DFT results

Task: estimate the ωB97X-D3(BJ) result for gaseous CpH (name: cyclopentadiene).
Answer: Hirshfeld partial charge of each CH moiety -0.01 e and net Hirshfeld charge on the CH2 fragment 0.05 e

Task: estimate the ωB97X-D3(BJ) result for gaseous cyclohexene.
Answer: Hirshfeld partial charge of each CH moiety -0.02 e and Hirshfeld partial charge of each CH2 moiety 0.01 e